First-principles data

## Ca2Ni2Cu in Immm
r²SCAN+rVV10, for the best-conducting or the mean polarisation results
lowest plasmon energy ħω_p (highest-conductivity or averaged polarization): 7.70 eV

## BaCN2 in R-3c
HSE06 results
calculated minimum direct band gap: 3.28 eV

## Ca2NdTaO6 in P21, #4
r2SCAN results
D_calc: 6.20 g/cm³
formation energy ΔE_cp relative to the most competing phases: -17 meV/atom

## half-Heusler ZrPtSn, gap: own, wavelength: 2000, thickness: 500
r²SCAN with independent particles and HSEsol's gap, where absorption reaches 1 per μm results
remark: by direct transitions alone, 0.83 eV above the indirect gap
E(α = 1 μm⁻¹): 2.18 eV

## LuCuTe2 in P3m1, #156
r²SCANh, of the electrons alone, at long wavelengths results
birefringence Δn: 0.091
index of refraction (n): 3.056

## Sc3Cu in Pnma, (120) surface
r2SCAN results
work function φ: 3.1 eV

## Ca2YNbO6 in P21/c, #14
r²SCANh results
calculated minimum direct band gap: 4.95 eV
calculated band gap including spin-orbit coupling: 4.85 eV
D_calc: 4.57 g/cm³
formation energy ΔE_cp relative to the most competing phases: 9 meV/atom

## B2 LaAg (3 2 1)
r2SCAN results
work function φ: 2.8 eV

## Hf3Sn in I4/mmm, #139
a learned potential, harmonic, on a structure that the potential relaxed and DFT didn't results
frequency of the softest zone-centre optic mode with a machine-learning interatomic potential (negative when imaginary): 104 1/cm
ML-potential frequency of the top Gamma-point phonon excluding the LO shift: 167 1/cm
phonon ω_min over cell-doubling q (ML potential, < 0 if imaginary): 65 1/cm
frequency of the most unstable phonon mode with a machine-learned interatomic potential (negative, or 0 if all modes are stable): 0 1/cm
upper limit of the phonon spectrum predicted by an ML potential: 170 1/cm
⟨ω_ph⟩ (ML potential): 114 1/cm

## MgTi5N6 in C2/m, #12
r2SCAN results
D_calc: 5.07 g/cm³
formation energy ΔE_cp relative to the most competing phases: -8 meV/atom
cohesive energy E_c: 6.32 eV/atom
total DOS at the Fermi energy: 0.34 per eV per atom

## Ga3AlP4 in I-42m, (211) surface
r²SCAN+rVV10 results
surface energy σ: 1.3 J m-2

## Cu6ZnFe2Si3S12 (1 1 0) in I-4, #82
r2SCAN results
remark: may be polar
surface energy σ: 0.6 J m-2

## CaAl2O4 (monocalcium aluminate) in Fd-3m, #227, (1 0 0) face
r2SCAN results
surface energy σ: 0.8 J m-2

## ThRhSb in F-43m, #216
HSE06 results
magnetic moment: 0.0 μ_B/atom

## La2IrCu in P21/m
r2SCAN results
mean atomic volume: 24 Å³/atom

## Gd2Ni2O5 in C2/c
r²SCANh results
r2SCANh band gap: 2.86 eV
E_g,dir − E_g (r2SCANh): 0.00 eV